DFT results

r2SCAN meta-GGA gives HgZnI4 [P2_1/m, monoclinic] a r2SCAN-calculated average conduction-band effective mass parallel to the layers of 0.27 m_e.